Computed values

Within DFT-PBEsol, CaGa2 (Imma, no. 74) is found to have an electrical resistivity due to phonon scattering at 300 K along the least resistive direction of 24.94 uOhm cm, a ratio of the resistivity along the least conductive direction to that along the most conductive of 1.75, an electron-phonon resistivity at 77 K in the Ziman approximation of 5.30 uOhm cm, a temperature coefficient of resistivity (TCR) due to electron-phonon scattering at 300 K of 0.36 % per K, a Drude scattering time τ at 300 K of 12.1 fs and a plasma frequency (PBEsol) of 3.62 eV.
Within DFT (r2SCAN), BaZnInPb2 (I4mm, no. 107) is found to have an electrical resistivity due to phonon scattering at 300 K along the least resistive direction of 11.58 uOhm cm.
Within DFT-PBEsol, Sr4Pt4SiP3 (R3, no. 146) is found to have an electrical resistivity due to phonon scattering at 300 K along the least resistive direction of 183.21 uOhm cm, a ratio of the resistivity along the least conductive direction to that along the most conductive of 1.19, an electron-phonon resistivity at 77 K in the Ziman approximation of 30.06 uOhm cm, a temperature coefficient of resistivity (TCR) due to electron-phonon scattering at 300 K of 0.37 % per K, a Drude scattering time τ at 300 K of 6.1 fs and a plasma frequency (PBEsol) of 2.03 eV.
Within DFT-PBEsol, NbRe (Pm-3m, no. 221) is found to have an electrical resistivity due to phonon scattering at 300 K along the least resistive direction of 4.01 uOhm cm, a ratio of the resistivity along the least conductive direction to that along the most conductive of 1.00 and a resistivity of a square wire of width 8 nm at 300 K of 19.1 uOhm cm.